Si on Hf's site next to Y on Hf's site in monoclinic HfO2 (P21/c) (charge 0, spin 1/2, about C1 symmetry, nucleus: O with 1 Si at 1.74 Å, 1 Hf at 2.24 Å and 1 Y at 2.77 Å, 2.13 Å from the atom with the most spin) was studied in r²SCAN on HSE06 geometries (remark: a lower, rearranged state exists; in a test radical the isotropic part was over 25% off the all-electron value), where its a_iso(¹⁷O) equals -87.5 MHz and its electron–nuclear dipolar coupling constant T for ¹⁷O (A∥ = A_iso + 2T) equals -72.7 MHz.